Simulation summary

When Pt substituting for Au in A15 Ta3Au in Pm-3n (1 in 8) is calculated with r2SCAN, the D(E) averaged from about 0.4 eV below to about 0.4 eV above E_F is 1.040 states/eV per atom. When TiMnCoPt in F-43m is calculated with PBEsol, the D(E) averaged from about 0.4 eV below to about 0.4 eV above E_F is 0.886 states/eV per atom, the spin polarization ratio near the Fermi energy is -11.68 % and the largest atomic spin magnetic moment is 3.515 Bohr magnetons. We ran AM05 on a neutral H interstitial in PdBiSe in P213 (24-atom cell) and found that its D(E) averaged from about 0.4 eV below to about 0.4 eV above E_F is 0.398 states/eV per atom. When Au8ZnAl2 in P-1, no. 2 is calculated with HSE06, the D(E) averaged from about 0.4 eV below to about 0.4 eV above E_F is 0.199 states/eV per atom. We ran PBEsol on a neutral Sb vacancy (V_Sb) in Au3Sb2 in P21/c, no. 14 (30 atoms/cell) and found that its D(E) averaged from about 0.4 eV below to about 0.4 eV above E_F is 0.396 states/eV per atom. We ran optB86b-vdW on Au incorporated on the Ga sublattice (Au_Ga) in MAX-phase Ta2GaC (1 in every 8 substituted) and found that its D(E) averaged from about 0.4 eV below to about 0.4 eV above E_F is 0.371 states/eV per atom. When a neutral Si-on-vanadium antisite (Si_V) in V2MoSi in P42/mmc, no. 131 (32 atoms/cell) is calculated with r2SCAN+D3(BJ)-ATM (remark: doubtful: the average over energy may be far from the value at the Fermi level itself, and can even change the other way), the D(E) averaged from about 0.4 eV below to about 0.4 eV above E_F is 0.604 states/eV per atom. We ran r2SCAN on a neutral Pt vacancy (V_Pt) (next to 7 Ni and 5 Pt) in Pt7Ni5 in P2/m, no. 10 (24 atoms/cell) and found that its D(E) averaged from about 0.4 eV below to about 0.4 eV above E_F is 0.981 states/eV per atom, its spin polarization ratio near the Fermi energy is -44.24 %, its M_tot per cell is 13.05 Bohr magnetons and its largest atomic spin magnetic moment is 1.028 Bohr magnetons. We ran PBEsol on Ca2Cu4Si3P in P4mm, no. 99 and found that its D(E) averaged from about 0.4 eV below to about 0.4 eV above E_F is 0.263 states/eV per atom. When Sc3Hf3MnBi2 in P-62m, no. 189 is calculated with r2SCAN, the D(E) averaged from about 0.4 eV below to about 0.4 eV above E_F is 0.705 states/eV per atom, the spin polarization ratio near the Fermi energy is 27.94 % and the largest atomic spin magnetic moment is 2.355 Bohr magnetons. We ran SOGGA11 on a neutral Zr vacancy (next to 12 Zr) in Zr6AuAg in I4/mmm (32-atom cell) and found that its D(E) averaged from about 0.4 eV below to about 0.4 eV above E_F is 0.989 states/eV per atom. We ran SG4 on La3Ga3Al in P-1, no. 2 and found that its D(E) averaged from about 0.4 eV below to about 0.4 eV above E_F is 0.740 states/eV per atom. We ran HSE06 on Zr2V3Mn in R-3m, no. 166 and found that its D(E) averaged from about 0.4 eV below to about 0.4 eV above E_F is 0.794 states/eV per atom. When TiVMo2N4 in P-6m2, no. 187 is calculated with rev-vdW-DF2, the D(E) averaged from about 0.4 eV below to about 0.4 eV above E_F is 0.408 states/eV per atom. When Ti2AlN MAX phase is calculated with MS2, the D(E) averaged from about 0.4 eV below to about 0.4 eV above E_F is 0.415 states/eV per atom. We ran HSE06 on Fe2HfSi2 in Pbcm and found that its D(E) averaged from about 0.4 eV below to about 0.4 eV above E_F is 0.334 states/eV per atom, its spin polarization ratio near the Fermi energy is 11.42 % and its largest atomic spin magnetic moment is 2.351 Bohr magnetons.